r2SCAN+rVV10//rev-vdW-DF2 run on reaction HI* → H* + I* on Ru(0001) precovered with 2.5 acac per nm², 1.59 nm² cell, acac: acetylacetonate (remark: the same calculation in rev-vdW-DF2 missed its lab check on clean surfaces' barriers; an adsorbed state may be short-lived; only a state on top of the layer, and a chemisorbed one may have been missed; the layer rearranges into a higher form than its reference, and a lower one may exist; a lower path, on which other bonds change too, may exist; the saddle is mainly another motion than the bond's breaking) finished: activation barrier from the adsorbed reactant = 0.37 eV
rev-vdW-DF2 run on elementary step Al(CH₃)ClI* → Al(CH₃)I* + Cl* on the Al/Cu-terminated θ-CuAl₂(101) surface (remark: this method missed its lab check) finished: activation barrier from the adsorbed reactant = 0.06 eV, energy of the transition state relative to the gas-phase reactant = -1.51 eV